DFT results

Formula	Case	Theory	Remark	Isotropic ²⁹Si hyperfine coupling a [MHz]	Axial ²⁹Si hyperfine coupling b (A∥ = a + 2b) [MHz]
c-Si	substitutional zinc paired with lithium in an interstitial position, charge 0, spin 1/2, about C1 symmetry, nucleus: Si with 4 Si at 2.36 to 2.37 Å, 7.69 Å from the atom with the most spin	DD-PBE0 on HSE06 geometries	probably depends on the cell's size; the isotropic part lacks core polarization	-5.98	-3.14
4H-SiC	phosphorus-for-carbon substitution paired with a titanium-for-silicon substitution, 4H polytype, charge 0, spin 1/2, on the quasi-cubic site of C and the quasi-cubic site of Si, about Cs symmetry, nucleus: Si with 4 C at 1.84 to 1.94 Å, 2.69 Å from the atom with the most spin, mean of 2 alike	PBEsol on HSE06 geometries	not fully relaxed; the isotropic part lacks core polarization	-25.8	-0.61